DFT results

Formula & Symmetry & Functional & Remark & E$_{form}$ [eV/atom] \\
\hline
CaCu$_{3}$InS$_{4}$ & Ama2, orthorhombic & rSCAN & doubtful: it includes the strain energy of another functional's geometry & -0.83 \\
Ti$_{2}$CdI$_{4}$ & C2/m, monoclinic & SOGGA & - & -0.71 \\
ScTi$_{3}$Bi$_{2}$P$_{2}$ & P3m1, trigonal & PET-MAD-S 1.6 (machine-learned potential) & - & -0.97 \\
CdMnTe2 & R3m & PBEsol & not the ground state & -0.13 \\